First-principles data

| crystal | space group | case | theory | remark | result |
|---|---|---|---|---|---|
| Co4GeSi3 | R3 | neutral Co vacancy defect (next to 6 Co, 1 Ge and 6 Si), 32-atom supercell, elemental reference states | TPSS | doubtful: it includes the strain energy of another functional's geometry | E_f 1.78 eV |
| In3Ga2As5 | Imm2 | (100)-oriented surface, 8.4 Å slab | PBE0 | - | electron affinity 3.42 eV |